stannite Cu2ZnSnS4, As_Cu, 1 out of 10
functional: DFT (r2SCAN)
calculated widest gap near the Fermi level: 0.445 eV
calculated gap between filled and empty levels: 0.445 eV

trigonal PtPdTe3Se [#156], nanosheet, 3-layer
functional: DFT (r2SCAN)
density of states within about 0.2 eV of the Fermi level: 0.429 states/eV per atom

tetragonal Cs2KMoBr4Cl2 [#139]
functional: hybrid DFT (HSE06)
calculated band gap: 3.39 eV

hexagonal UCuGa(10-10) surface [#194], slab thickness = 15.8 Å
functional: PET-OMat-S (machine-learned potential)
surface energy: 1.29 J/m²